Compound & Space group & Method & Result \\
\hline
RhNi$_{2}$Si$_{2}$ & #12 & DFT-r2SCAN & Ni 3d partial density of states at the Fermi level per eV per Ni atom 0.35; Rh 4d partial density of states at the Fermi level per eV per Rh atom 0.61; Si 3p partial density of states at the Fermi level per eV per Si atom 0.21 \\
PdRhLaP$_{2}$ & #129 & DFT-r2SCAN & La 5d partial density of states at the Fermi level per eV per La atom 0.32; La 4f partial density of states at the Fermi level per eV per La atom 0.084; Rh 4d partial density of states at the Fermi level per eV per Rh atom 0.29; Pd 4d partial density of states at the Fermi level per eV per Pd atom 0.35; P 3p partial density of states at the Fermi level per eV per P atom 0.29 \\
NbPd2 & I4/mmm & DFT-r2SCAN & Nb 4d partial density of states at the Fermi level per eV per Nb atom 1.11; Pd 4d partial density of states at the Fermi level per eV per Pd atom 0.16 \\
Mn & #63 & DFT-r2SCAN & Mn 3d partial density of states at the Fermi level per eV per Mn atom 0.52 \\
GaZnIrRu & #216 & DFT-r2SCAN & Ru 4d partial density of states at the Fermi level per eV per Ru atom 1.92; Ir 5d partial density of states at the Fermi level per eV per Ir atom 1.19; Zn 3d partial density of states at the Fermi level per eV per Zn atom 0.054; Ga 4s partial density of states at the Fermi level per eV per Ga atom 0.031; Ga 4p partial density of states at the Fermi level per eV per Ga atom 0.16 \\
AlZnPd$_{2}$ & #225 & DFT-r2SCAN & Pd 4d partial density of states at the Fermi level per eV per Pd atom 0.24; Zn 3d partial density of states at the Fermi level per eV per Zn atom 0.009; Al 3p partial density of states at the Fermi level per eV per Al atom 0.48 \\
Al$_{2}$MnSc$_{8}$ & #71 & DFT-r2SCAN & Sc 3d partial density of states at the Fermi level per eV per Sc atom 0.84; Mn 3d partial density of states at the Fermi level per eV per Mn atom 0.43; Al 3p partial density of states at the Fermi level per eV per Al atom 0.19 \\
Co5IrTe12 & C2/m & r2SCAN+rVV10 & Co 3d partial density of states at the Fermi level per eV per Co atom 0.55; Ir 5d partial density of states at the Fermi level per eV per Ir atom 0.37; Te 5s partial density of states at the Fermi level per eV per Te atom 0.010; Te 5p partial density of states at the Fermi level per eV per Te atom 0.38 \\
Pd$_{4}$La$_{2}$As$_{3}$Te & #115 & DFT-r2SCAN & La 5d partial density of states at the Fermi level per eV per La atom 0.47; La 4f partial density of states at the Fermi level per eV per La atom 0.15; Pd 4d partial density of states at the Fermi level per eV per Pd atom 0.33; As 4s partial density of states at the Fermi level per eV per As atom 0.033; As 4p partial density of states at the Fermi level per eV per As atom 0.50; Te 5s partial density of states at the Fermi level per eV per Te atom 0.064 \\
GaHfMg & #194 & DFT-r2SCAN & Hf 5d partial density of states at the Fermi level per eV per Hf atom 0.71; Ga 4s partial density of states at the Fermi level per eV per Ga atom 0.004; Ga 4p partial density of states at the Fermi level per eV per Ga atom 0.071 \\
BaAg3Bi2 & C2/m & r2SCAN+rVV10 & Ba 5d partial density of states at the Fermi level per eV per Ba atom 0.25; Ag 4d partial density of states at the Fermi level per eV per Ag atom 0.056; Bi 6s partial density of states at the Fermi level per eV per Bi atom 0.022; Bi 6p partial density of states at the Fermi level per eV per Bi atom 0.51 \\
thiospinel Ir$_{2}$CuS$_{4}$ & #227 & DFT-r2SCAN & Cu 3d partial density of states at the Fermi level per eV per Cu atom 0.52; Ir 5d partial density of states at the Fermi level per eV per Ir atom 0.69; S 3p partial density of states at the Fermi level per eV per S atom 0.47 \\
CuPdSrSb$_{2}$ & #129 & DFT-r2SCAN & Sr 4d partial density of states at the Fermi level per eV per Sr atom 0.29; Pd 4d partial density of states at the Fermi level per eV per Pd atom 0.36; Cu 3d partial density of states at the Fermi level per eV per Cu atom 0.11; Sb 5s partial density of states at the Fermi level per eV per Sb atom 0.043; Sb 5p partial density of states at the Fermi level per eV per Sb atom 0.45 \\
Y4GaAsSe2 & P2/m & DFT-r2SCAN & Y 4d partial density of states at the Fermi level per eV per Y atom 0.28; Ga 4s partial density of states at the Fermi level per eV per Ga atom 0.002; Ga 4p partial density of states at the Fermi level per eV per Ga atom 0.33; As 4s partial density of states at the Fermi level per eV per As atom 0.001; As 4p partial density of states at the Fermi level per eV per As atom 0.051; Se 4p partial density of states at the Fermi level per eV per Se atom 0.041 \\
Ni$_{2}$Mg$_{2}$Sr & #139 & DFT-r2SCAN & Sr 4d partial density of states at the Fermi level per eV per Sr atom 0.31; Ni 3d partial density of states at the Fermi level per eV per Ni atom 0.53 \\
Au$_{5}$Ag$_{6}$Pd & #12 & DFT-r2SCAN & Pd 4d partial density of states at the Fermi level per eV per Pd atom 0.30; Ag 4d partial density of states at the Fermi level per eV per Ag atom 0.036; Au 5d partial density of states at the Fermi level per eV per Au atom 0.089 \\